First-principles data

r²SCAN run on Ti at the Rh(111)/3C-SiC(111) coincidence interface with Si-terminated SiC, lowest-energy site, one solute atom per 0.75 nm², 4:3 surface unit cell match, twist angle 30°, SiC strain 0.7% and 0.7% (remark: an idealized interface, with no sites tried inside the SiC) finished: nearest Rh neighbor distance of the Ti solute = 2.62 Å, Bader charge of the Ti solute = 1.55 e, magnetic moment of the Ti solute (Hirshfeld) = 0.00 μ_B, Voronoi polyhedral volume of the Ti solute atom = 13.6 Å³